| Crystal | Symmetry | Theory | Remark | Lowest Γ-point phonon frequency excluding acoustic modes (imaginary reported as negative) [cm^-1] |
|---|---|---|---|---|
| NiIn4Ag | P4/mmm | MACE-MPA-0 (machine-learned potential) | - | -27.65 |
| orthorhombic MoFe₃ | Pmmn, no. 59 | EAM (force field) | doubtful: it relaxed to a cell whose proportions differ from the given one's by over 8% | -61.00 |
| tetragonal MgCuZn₂O₄ | I4̄2m, no. 121 | MACE-MPA-0 (machine-learned potential) | - | 105.9 |
| orthorhombic Zn₂HgS₂Te | Imm2, no. 44 | MACE-MPA-0 (machine-learned potential) | - | 43.45 |